First-principles data

| Formula | Case | Functional | Remark | Segregation energy from an interstitial site in bulk CuAl2 (negative if bound) (most stable site) [eV] |
|---|---|---|---|---|
| interstitial H at the coincidence interface of Al-terminated θ-CuAl2(001) with Ta-terminated WC-type TaN(0001) | one solute atom per 1.08 nm², matched at 3:15 surface cells, rotated by 15°, TaN strained by 0.1% and -3.7% | r2SCAN meta-GGA | not checked against measurements; an idealized interface, with no sites tried inside the TaN | -0.35 |